{"formula": "Tl4CdI6", "sg": "P4/mnc", "xc": "HSE06", "electronic permittivity": 5.96, "refractive index": 2.44, "birefringence": 0.005, "reflectance below the gap": 0.175, "electronic polarisability [Å³ per formula unit]": 59.8}
{"formula": "half-Heusler TiNiSn", "sg": "F-43m", "xc": "r2SCAN + spin-orbit coupling", "remark": "The undoped crystal's own electrons and holes change the coefficient by 10 μV/K or more up to 10¹⁹ per cm³ at 600 K and up to 10²⁰ at 900 K, and the second set's often at heavier doping and lower temperature too. Those values, of which some even have their sign reversed, hang on the gap, and on giving electrons and holes the same relaxation time. HSE06 gives these bands a gap of 0.60 eV", "undoped carriers of each sign (300 K) [per cm³]": 3.9e+15, "undoped carriers of each sign (600 K) [per cm³]": 2e+18, "undoped carriers of each sign (900 K) [per cm³]": 2.1e+19}
{"formula": "tetragonal indium zirconium bromide In2ZrBr6", "sg": "P4/mnc", "xc": "r2SCAN+rVV10", "remark": "has imaginary modes; without LO-TO splitting", "top optical phonon [cm⁻¹]": 228}
{"formula": "Ba2SrWO6", "sg": "R-3", "case": "holes", "xc": "r2SCAN + spin-orbit coupling", "Seebeck coefficient at 600 K (doping 1e+18 per cm³) [μV/K]": 851, "Seebeck coefficient at 600 K (doping 1e+19 per cm³) [μV/K]": 653, "Seebeck coefficient at 600 K (doping 1e+20 per cm³) [μV/K]": 454, "Seebeck coefficient at 600 K (doping 1e+21 per cm³) [μV/K]": 254}
{"formula": "rhombohedral cesium lead chloride Cs4PbCl6", "sg": "R-3c", "case": "hole carriers", "xc": "r2SCAN + spin-orbit coupling", "remark": "The holes are so heavy that they may hop rather than move in bands, which the calculation assumes", "Seebeck coefficient at 600 K (doping 1e+18 per cm³) [μV/K]": 761, "Seebeck coefficient at 600 K (doping 1e+19 per cm³) [μV/K]": 562, "Seebeck coefficient at 600 K (doping 1e+20 per cm³) [μV/K]": 363, "Seebeck coefficient at 600 K (doping 1e+21 per cm³) [μV/K]": 154}
{"formula": "rhombohedral holmium scandium oxide Ho3ScO6", "sg": "R-3", "case": "for T = 600 K", "xc": "r²SCAN", "lattice thermal conductivity within one 100 nm grain (a) [W/(m K)]": 3.8, "lattice thermal conductivity within one 100 nm grain (b) [W/(m K)]": 3.8, "lattice thermal conductivity within one 100 nm grain (c) [W/(m K)]": 3.2}
{"formula": "tetragonal SrAgSeF", "sg": "P4/nmm", "case": "for T = 300 K", "xc": "r²SCAN", "median speed (heat carriers along the best direction) [km/s]": 1.3, "median lifetime (heat carriers along the best direction) [ps]": 1.2}
{"formula": "monoclinic Sr2ZnSbP", "sg": "P2_1/m", "xc": "r2SCAN+rVV10", "rms displacement along one axis at 298 K (Sr) [Å]": 0.113, "rms displacement along one axis at 298 K (Zn) [Å]": 0.115, "rms displacement along one axis at 298 K (Sb) [Å]": 0.108, "rms displacement along one axis at 298 K (P) [Å]": 0.104}
{"formula": "rhombohedral platinum sulfide PtS2", "sg": "R-3m", "xc": "r2SCAN+rVV10", "vibrational free energy (50 K) [meV/atom]": 46, "vibrational free energy (100 K) [meV/atom]": 44, "vibrational free energy (200 K) [meV/atom]": 31, "vibrational free energy (298 K) [meV/atom]": 10, "vibrational free energy (600 K) [meV/atom]": -97, "vibrational free energy (1000 K) [meV/atom]": -297}
{"formula": "hexagonal indium molybdenum selenide InMo3Se3", "sg": "P6_3/m", "xc": "r2SCAN + spin-orbit coupling", "remark": "The undoped crystal's own electrons and holes change the coefficient by 10 μV/K or more up to 10²⁰ per cm³ at 300 K, up to 10²⁰ at 600 K and up to 10²⁰ at 900 K, and the second set's often at heavier doping and lower temperature too. Those values, of which some even have their sign reversed, hang on the overlap, and on giving electrons and holes the same relaxation time. r2SCAN can close a real gap. HSE06 gives these bands no gap", "undoped Seebeck coefficient (300 K) [μV/K]": 11, "undoped Seebeck coefficient (600 K) [μV/K]": 1, "undoped Seebeck coefficient (900 K) [μV/K]": -4}
{"formula": "monoclinic rubidium beryllium fluoride RbBe2F5", "sg": "C2", "xc": "r²SCAN", "vibrational free energy (50 K) [meV/atom]": 71, "vibrational free energy (100 K) [meV/atom]": 68, "vibrational free energy (200 K) [meV/atom]": 55, "vibrational free energy (298 K) [meV/atom]": 34, "vibrational free energy (600 K) [meV/atom]": -64, "vibrational free energy (1000 K) [meV/atom]": -247}
{"formula": "Sr2CoUO6", "sg": "P21/c", "case": "at 600 K", "xc": "r2SCAN+U", "lattice thermal conductivity (a) [W/(m K)]": 2.0, "lattice thermal conductivity (b) [W/(m K)]": 1.8, "lattice thermal conductivity (c) [W/(m K)]": 1.9}
{"formula": "monoclinic barium titanium oxide BaTi2O5", "sg": "C2", "xc": "HSE06", "electronic permittivity": 4.52, "refractive index": 2.13, "birefringence": 0.046, "reflectance below the gap": 0.130, "electronic polarisability [Å³ per formula unit]": 13.2}
{"formula": "orthorhombic potassium copper tantalum selenide K2CuTaSe4", "sg": "Fddd", "xc": "r2SCAN+rVV10 and r2SCAN", "mean longitudinal polar phonon [meV]": 17}
{"formula": "Zr2TiSnO8", "sg": "P2", "case": "electrons", "xc": "r2SCAN + spin-orbit coupling", "highest power factor over relaxation time (300 K) [×10¹⁰ W/(m K² s)]": 18, "highest power factor over relaxation time (600 K) [×10¹⁰ W/(m K² s)]": 30, "highest power factor over relaxation time (900 K) [×10¹⁰ W/(m K² s)]": 34}
{"formula": "BaSrMgSbP", "sg": "Cmc21", "xc": "r2SCAN and r2SCAN+rVV10", "electronic permittivity": 8.01, "ionic permittivity": 6.73, "refractive index": 2.83, "birefringence": 0.047, "reflectance below the gap": 0.228, "electronic polarisability [Å³ per formula unit]": 26.7}
{"formula": "K4Re2OCl10", "sg": "I4/mmm", "xc": "HSE06", "electronic permittivity": 3.18, "refractive index": 1.78, "birefringence": 0.182, "reflectance below the gap": 0.079, "electronic polarisability [Å³ per formula unit]": 42.8}
{"formula": "tetragonal cesium silver chloride CsAgCl3", "sg": "I4/mmm", "xc": "r2SCAN+rVV10", "nearest neighbours (Ag–Cl) [Å]": 2.44, "nearest neighbours (Cs–Cl) [Å]": 3.60}
{"formula": "Heusler Ru2TiGa", "sg": "Fm-3m", "xc": "r²SCAN", "superconducting gap [meV]": 0.22, "gap spread [%]": 58, "London penetration depth [nm]": 52, "coherence length [nm]": 250, "Sommerfeld coefficient with phonon enhancement [mJ/(K² mol of formula units)]": 11, "states of both spins at Fermi level [per eV per atom]": 0.78}
{"formula": "beta-NaFeO2-type MgSiN2", "case": "hole carriers", "xc": "r2SCAN + spin-orbit coupling", "Seebeck coefficient at 600 K (doping 1e+18 per cm³) [μV/K]": 740, "Seebeck coefficient at 600 K (doping 1e+19 per cm³) [μV/K]": 542, "Seebeck coefficient at 600 K (doping 1e+20 per cm³) [μV/K]": 345, "Seebeck coefficient at 600 K (doping 1e+21 per cm³) [μV/K]": 162}
{"formula": "tetragonal Sr2ScO3F", "sg": "P4/nmm", "case": "electrons in the conduction band", "xc": "r2SCAN + spin-orbit coupling", "highest power factor over relaxation time (with a coefficient of at least 100 microvolt per K, 900 K) [×10¹⁰ W/(m K² s)]": 12}
{"formula": "hexagonal Ba5Ru2O9Cl2", "sg": "P6_3/mmc", "case": "for T = 300 K", "xc": "r²SCAN", "median free path (heat carriers) [nm]": 11, "median speed (heat carriers) [km/s]": 2.2, "median lifetime (heat carriers) [ps]": 5.7}
{"formula": "monoclinic BaAsSe3", "sg": "P2_1/c", "xc": "r2SCAN+rVV10", "rms displacement along one axis at 298 K (Ba) [Å]": 0.138, "rms displacement along one axis at 298 K (As) [Å]": 0.120, "rms displacement along one axis at 298 K (Se) [Å]": 0.139}
{"formula": "tetragonal hafnium tin oxide HfSnO4", "sg": "I-4m2", "xc": "r²SCAN", "largest shear thickness coupling k2 [%]": 0.2, "largest clamped film e31f [C/m²]": 0.26, "largest harvesting figure [GPa]": 0.75}